compound, system, functional, remark, result
"thermal ALD of TiSi2 on Si-terminated C49-TiSi2(021) (axes a < c < b) from Ti(N(CH3)2)3Cp, then Si2H6", "doses: 10 Pa for 2 s then 100 Pa for 10 s, with 5 s purges", a mean-field microkinetic model on optB88-vdW//rev-vdW-DF2 (worse than guessing on published processes), "this model missed its lab check; the model has no sink for the precursor's carbon, so any that stays limits growth; no growth of TiSi2, with solid SiC favoured; that may be false, as this functional puts deposition too far uphill", net Si growth per cycle (200 °C) 0.00 atoms/nm²; net Ti growth per cycle (200 °C) 0.00 atoms/nm²; net Si growth per cycle (400 °C) 0.00 atoms/nm²; net Ti growth per cycle (400 °C) 0.00 atoms/nm²
"thermal atomic layer deposition of Ti5Si3 on the Si/Ti-terminated Ti5Si3(0001) surface using sequential Ti(N(CH3)2)4, SiHCl3 and H2 pulses", "doses: 10 Pa for 2 s then 100 Pa for 10 s then 100 Pa for 10 s, with 5 s purges", a mean-field microkinetic model on optB88-vdW//rev-vdW-DF2 (worse than guessing on published processes), "this model missed its lab check; the model has no sink for the precursor's carbon, so any that stays limits growth; some by-products' volatility is assumed; no growth of Ti5Si3, with solid TiCl3 favoured; that may be false, as this functional puts deposition too far uphill", net Si growth per cycle (100 °C) 0.00 atoms/nm²; net Ti growth per cycle (100 °C) 0.00 atoms/nm²